DFT results

With BEEF-vdW, we obtain for Nb substituting for Ta (site 2 of 3) in TiTa3Mo4 (space group P4/mmm) (1 in 12) a density of states N(E) averaged over approximately EF ± 0.4 eV of 1.054 states/eV per atom. With HSE, we obtain for orthorhombic Ni2AgSn (100) (space group Ama2, #40) (4.4 Å thick layer) a calculated energy gap of 0.00 eV. With r²SCAN, we obtain for a neutral Nb vacancy in a sheet of NbSe2I2 (30-atom cell, from the pure elements) an E_form of 4.63 eV. With r2SCAN+SOC, we obtain for cubic SrTl3 (111) (space group Pm-3m, #221) (14.1 Å thick layer) a density of states N(E) averaged over approximately EF ± 0.2 eV of 0.472 states/eV per atom. Calculations on Ti substituting for Sc in Mg2ScPd (space group Cmcm) (1 in 6) with r²SCAN yield an a-axis lattice constant of 3.601 Å, a b lattice parameter of 10.23 Å, a c of 8.638 Å, an average distance from the dopant site to its 13 nearest neighbors of 3.137 Å and a change in average atomic volume of -1.248 %. Calculations on a gold atom occupying a copper lattice site (Au_Cu) (site 1 of 2) in hexagonal Co11Cu3 (space group P-6m2, #187) (doped with 16.7% gold) with r²SCAN yield an a-axis lattice constant of 2.505 Å, a c of 28.82 Å, an average distance from the dopant site to its 12 nearest neighbors of 2.663 Å and a change in average atomic volume of 2.882 %. With HISS, we obtain for a neutral Cd vacancy (site 2 of 3) in Cd3Se2Te (space group Fdd2) (24-atom cell) a calculated largest Eg near the Fermi energy of 1.784 eV and a calculated gap between the highest occupied and lowest unoccupied levels of 1.784 eV. Calculations on a strontium atom occupying a cesium lattice site (Sr_Cs) in trigonal CsRb3K2As2 (space group P3m1, #156) (1 out of 4) with PET-OMat-S (machine-learned potential) yield a ΔE_sub of -0.45 eV. Calculations on a neutral antimony monovacancy (V_Sb) (4-fold site) in monoclinic BaPt2Sb2 (space group C2/m, #12) (40-atom supercell, elemental reference states) with r²SCAN (remark: doubtful) yield an E_form of 1.19 eV. Calculations on a neutral zinc monovacancy (V_Zn) (site 1 of 3) in monoclinic MgAu6Zn5 (space group C2/m, #12) (24-atom supercell, elemental reference states) with r2SCAN+SOC (remark: doubtful: it includes the strain energy of another functional's geometry) yield an E_form of 0.62 eV. With HSE, we obtain for monoclinic CaAuMgZnGa (space group C2, #5) a density of states N(E) averaged over approximately EF ± 0.4 eV of 0.403 states/eV per atom, an arithmetic mean of the Voigt and Reuss shear moduli of 23.12 GPa, a Hill-averaged Young's modulus of 60.76 GPa, a Voigt-Reuss-Hill Poisson ratio ν_VRH of 0.314, a vL (polycrystal) of 3.692 km s⁻¹ and a polycrystalline transverse sound velocity of 1.923 km s⁻¹. With r²SCAN, we obtain for a neutral sulfur monovacancy (V_S) (site 5 of 5) in monoclinic Zn6S5Se (space group Pm, #6) (supercell of 24 atoms) an average outward relaxation of the first-neighbor shell around the defect of -0.187 Å and a maximum displacement of a host atom from its unrelaxed position of 0.627 Å. With GGA-PBEsol, we obtain for MoCoNiSi3 (space group Pm) a density of states N(E) averaged over approximately EF ± 0.4 eV of 0.506 states/eV per atom and an energy relative to the composition-weighted average of MoNi2Si3 and MoCo2Si3 in their R3m forms of 23.54 meV per atom. With LDA, we obtain for a neutral As vacancy (site 1 of 2) in Ga6SbAs5 (space group P31m) (36-atom cell, from the pure elements) (remark: doubtful: it includes the strain energy of another functional's geometry) an E_form of 2.84 eV. With GGA-PBEsol, we obtain for ullmannite NiSbS (001) (11.7 Å thick layer) a density of states N(E) averaged over approximately EF ± 0.2 eV of 0.446 states/eV per atom. Calculations on tetragonal Si4CGe3 (100) (space group I-42m, #121) (13.1 Å thick layer) with GGA-PBEsol yield an electron affinity χ of 4.72 eV.